YInS3 (space group Cmc21) by r2SCAN+D3(BJ) => heat of formation -1.62 eV/atom